| compound | space group | method | formation energy [eV per atom] |
|---|---|---|---|
| rubidium zirconium niobium oxide Rb2Zr2Nb5O10 | I4/mmm | r²SCAN | -2.55 |